DFT results

When Sc6MgAg5 in #71 is calculated with r2SCAN, the perceptual lightness L* is 70, the CIELAB a* is 2, the CIELAB b* is 0.00 and the chroma C* is 2. When Cs3PuF7 in #8 is calculated with r2SCAN+U, the magnitude of the Pu spin magnetic moment with spin-orbit coupling is 3.37 Bohr magnetons and the total spin magnetization with SOC is 3.85 μB per formula unit. We ran r2SCAN on GdCo4B in #191 and found that its magnetic moment at the B site is 0.07 Bohr magnetons. We ran r2SCAN on Ca2Pd5Ga2Al in #127 and found that its Im ε_inter at ħω = 3 eV is 5.5 and its Im ε_inter at ħω = 5 eV is 6.2. When C20H12CuN2O4 in P21/c is calculated with r2SCAN+rVV10, the m*_DOS (electrons) is 15 mₑ, the effective density of states at the conduction band edge at 300 K is 1.5e+21 per cm³, the spacing of the two lowest conduction bands in the spin channel of the CBM is 0.18 eV, the mdh* is 11 mₑ, the VB effective density of states at 300 K is 9.8e+20 per cm³ and the energy separation to the next valence band of the same spin is 0.49 eV. When Sr2PuHfO6 in #12 is calculated with r2SCAN, the shortest Hf–O bond length is 2.08 angstrom, the shortest Pu–O bond length is 2.22 angstrom and the shortest Sr–O bond length is 2.52 angstrom. We ran r2SCAN on MnNi3 in #194 and found that its compression modulus is 184 GPa. When Ca3Ir(CN)3 in #176 is calculated with HSE06, the computed direct gap Eg^dir is 1.78 eV, the computed band gap including spin-orbit coupling is 1.44 eV and the computed minimum vertical band gap in the presence of SOC is 1.79 eV. We ran r2SCAN on bismuth tantalate in #52 and found that its O 2p electron count per atom (filled states) is 4.9 and its occupied O 2p band center relative to the valence band maximum is -2.44 eV. We ran r2SCAN on BaFeAsO in #129 and found that its d ln μ/d ln V of the magnetic moment μ is 0.17 and its K is 25.1 GPa. We ran r2SCAN on La3CrAl3Ge2 in #189 and found that its Cr quadrupolar coupling constant CQ (absolute value) is 7.72 MHz, its highest pure quadrupole resonance frequency of chromium is 3.86 MHz, its Vzz at the Al nucleus is -2.81 ×10²¹ V/m², its quadrupole asymmetry parameter for aluminum is 0.23, its Al quadrupolar coupling constant CQ (absolute value) is 9.97 MHz and its highest pure quadrupole resonance frequency of aluminum is 2.96 MHz. When TiPd6Au in #123 is calculated with r2SCAN, the distance between nearest palladium atoms is 2.71 angstrom, the shortest Ti–Pd bond length is 2.73 angstrom and the shortest Pd–Au bond length is 2.80 angstrom. When ZnPtO3 in #148 is calculated with r2SCAN, the hull distance is 40 meV per atom, the cohesive energy is 4.15 eV/atom, the ρ_calc is 9.44 g cm⁻³ and the DFT+SOC formation energy is -1.029 eV/atom. When Li2Ca2US6 in #12 is calculated with r2SCAN, the shortest U–S bond length is 2.55 angstrom, the shortest Li–S bond length is 2.56 angstrom and the shortest Ca–S bond length is 2.79 angstrom. When HfZrAs2S2 in #44 is calculated with r2SCAN, the C44 is 60.8 GPa, the C55 is 86.1 GPa and the C66 is 54.9 GPa. When Ag2HfSn in #123 is calculated with r2SCAN, the average volume per atom is 19.7 Å3/atom. We ran r2SCAN on Ni5AuAl6 in #65 and found that its average volume per atom is 12.5 Å3/atom. When Ce6AmO12 in #148 is calculated with r2SCAN+U, the Ce 5d electron count per atom (filled states) is 1.3, the centre of gravity of the occupied Ce 5d states with respect to the Fermi energy is -4.44 eV, the Ce 4f electron count per atom (filled states) is 0.9, the centre of gravity of the occupied Ce 4f states with respect to the Fermi energy is -1.39 eV, the Am 6d electron count per atom (filled states) is 1.2 and the centre of gravity of the occupied Am 6d states with respect to the Fermi energy is -4.45 eV. When TlPu(AsO4)2 in #12 is calculated with r2SCAN+U, the average Bader charge of Tl is 0.89 e, the average Bader charge of Pu is 2.77 e, the average Bader charge of As is 2.81 e and the average Bader charge of O is -1.16 e. When Sr8Rh2Pd in #2 is calculated with r2SCAN, the net magnetic moment μ is 0.07 μB per atom. We ran r2SCAN on InCrSe2 in #160 and found that its perceptual lightness L* is 71, its CIELAB a* is -2, its CIELAB b* is 2 and its chroma C* is 3. When BaSrYNbO6 in #16 is calculated with r2SCAN, the m*_DOS (electrons) is 2.3 mₑ, the effective density of states at the conduction band edge at 300 K is 8.7e+19 per cm³, the ΔE to next CB is 0.00 eV, the hole effective mass mh* is 2.9 mₑ, the mdh* is 3.8 mₑ and the VB effective density of states at 300 K is 1.8e+20 per cm³. When RhIrGa2 in P4/mmm is calculated with r2SCAN, the compression modulus is 228 GPa. When TiNbFe2 in #123 is calculated with r2SCAN, the shortest Ti–Fe bond length is 2.62 angstrom and the shortest Nb–Fe bond length is 2.64 angstrom.